Calculated properties

B3LYP-D4/C-PCM with no outer waters predicts that aqueous [CrO(O2)2(OH)]⁻ (roughly pentagonal pyramidal, singlet, ligand bound by 4 O; ligand, in any protonation state: peroxide) has a bond distance d(O–H) for the H with the most positive atomic charge of 0.971 Å, a ZPE of 76.7 kJ/mol and a Cr coordination number of 6.
B3LYP-D4/C-PCM with no outer waters predicts that [Pt(OH)₃(H₂O)]⁻ dissolved in water (square-planar geometry, singlet state) has a bond distance d(O–H) for the H with the most positive atomic charge of 0.973 Å, a ZPE of 166.3 kJ/mol and a Pt coordination number of 4.
B3LYP-D4/C-PCM with no outer waters gives [Al(C₄H₅NO₄)(H₂O)₃]⁺(aq) (octahedral, singlet, ligand bound by 1 amine N and 2 carboxyl O; ligand, in any protonation state: iminodiacetate) a bond distance d(O–H) for the H with the most positive atomic charge of 0.973 Å, a ZPE of 472.5 kJ/mol and an Al coordination number of 6.
B3LYP-D4/C-PCM with no outer waters predicts that aqueous [Zn(C4H5O6)(H2O)4]⁺ (octahedral, singlet, ligand bound by 1 alcohol OH and 1 carboxyl O, protonated at alcohol O, carboxyl O and coordinated alcohol O; ligand, in any protonation state: L-tartrate) has a bond distance d(O–H) for the H with the most positive atomic charge of 0.971 Å, a ZPE of 530.7 kJ/mol and a Zn coordination number of 6.